DFT results

1. TaW₅Zr₄ (P4/mmm, no. 123): PBEsol formation energy 0.2 eV per atom